[DFT (PBEsol)] 180° domain wall on (110) in polar orthorhombic (Pca21) Hf0.5Zr0.5O2, with the tetragonal pattern kept and the polar layers in register, cations ordered in planes that alternate along b (remark: not checked against measurements): domain wall formation energy (DWE) = 315.6 mJ/m², domain-wall migration barrier for a one-step shift of the whole wall, with O staying in its cation tetrahedron = 59.2 mJ/m², ΔP across the wall (O staying in its cation tetrahedron) = 109.1 μC cm⁻²
[r2SCAN-D4/SMD//B3LYP-D4] aqueous reaction of water with Si(NH2)3-N(SiH3)2 (a model cluster for silicon nitride) that breaks the Si–N bond with the help of H2PO4⁻, 3 further explicit waters, etchant at 1 mol/L, associative path (remark: this method missed its lab check; in ωB97M-V/SMD it lies below a neighboring minimum, so is no barrier from that side): Gibbs free energy of the second transition state (H transfer) relative to the separated reactants at 25 °C = -3.3 kJ mol⁻¹